[r²SCAN+rVV10//rev-vdW-DF2] the reaction chd* → cyclo[CH2CHCHCHCHCH]* + H* on Rh(111) precovered with 7.9 CO per nm², 1.01 nm² cell, chd: 1,3-cyclohexadiene (remark: the same calculation in rev-vdW-DF2 missed its lab check on clean surfaces' barriers; the slab's lower magnetic state isn't used): activation barrier from the adsorbed reactant = 0.26 eV, reverse activation barrier from the separately adsorbed products = 0.62 eV
[rev-vdW-DF2] reaction Ru(cymene)(chd)* → Ru(cymene)* + chd* on Ru(10-15), chd: 1,3-cyclohexadiene, cymene: p-cymene (remark: this method missed its lab check; an adsorbate's ring lies on the surface, and has nearly left its metal): activation barrier from the adsorbed reactant = 0.48 eV
[r²SCAN+rVV10//rev-vdW-DF2] the reaction HCOOH* → CHOH* + O* on Ir(111) precovered with 7.8 CO per nm², 1.03 nm² cell (remark: the same calculation in rev-vdW-DF2 missed its lab check on clean surfaces' barriers; the barrier may be too high, as the path starts above the reactants' lowest state; the layer rearranges into a higher form than its reference, and a lower one may exist): activation barrier from the adsorbed reactant = 1.55 eV, energy of the transition state relative to the gas-phase reactant = 0.75 eV, energy of the transition state less that on the clean surface, both relative to the gas = 0.78 eV
[RPBE//rev-vdW-DF2] decomposition of surface-bound CH₃OH to surface-bound CH₂OH and H on Mo(321) with 3.6 coadsorbed N(CH₃)₂ per nm², simulation cell of 1.11 nm² in the surface plane (remark: the reactant is unbound in this method, so this means little): activation barrier from the adsorbed reactant = 0.96 eV